Simulation summary

Crystal  Symmetry  Functional  Result
LaPt4Au  F-43m  DFT-r2SCAN  states at Fermi level with spin-orbit coupling 0.60 per eV per atom
KIrH2Cl8  P-1  r²SCAN+rVV10  nearest neighbours (H–Cl) 1.31 Å; nearest neighbours (Ir–Cl) 2.27 Å; nearest neighbours (K–Cl) 3.32 Å
Al₃Ag  P2/c  DFT-r2SCAN  absorption of a small sphere in water (400 to 700 nm) 7.1 μm²/μm³; absorption of a small sphere in water (700 to 1350 nm) 1.6 μm²/μm³
MoLiBr₆  C2/m  r²SCAN+U+rVV10  volume 27.6 Å³/atom
Zn₃PdSr₂  Fmmm  DFT-r2SCAN  reflectance (450 nm) 64 %; reflectance (550 nm) 65 %; reflectance (633 nm) 64 %; reflectance (650 nm) 64 %
Ga₄IrRh₂Ca  R3̄m  DFT-r2SCAN  states at Fermi level with spin-orbit coupling 0.42 per eV per atom
MnCuBi₂Se₅  Cmc2₁  r²SCAN+rVV10  log moment slope with log volume 0.09; hydrostatic bulk modulus 25.8 GPa
Sn₂In₂Sr₃  C2/m  DFT-r2SCAN  reflectance (450 nm) 45 %; reflectance (550 nm) 47 %; reflectance (633 nm) 44 %; reflectance (650 nm) 43 %
Sr4La2Bi3O2  I4/mmm  r²SCAN+rVV10  quadrupole coupling size (La) 85.6 MHz; highest NQR line (La) 18.3 MHz; field gradient Vzz (O) -1.11 ×10²¹ V/m²; field gradient's asymmetry (O) 0.00; quadrupole coupling size (O) 0.689 MHz; highest NQR line (O) 0.207 MHz
BiTiNbO6  P-31c  DFT-r2SCAN  formation energy -2.62 eV/atom
YbPuO4  R-3m  DFT-r2SCAN  site moments (Yb) -0.91 μB; site moments (Pu) 2.86 μB
ReP₄ (rhenium tetraphosphide)  Pbca  DFT-r2SCAN  hole mass (along c) 0.33 m_e; hole mass (along b) 1.1 m_e; hole mass (along a) 4.3 m_e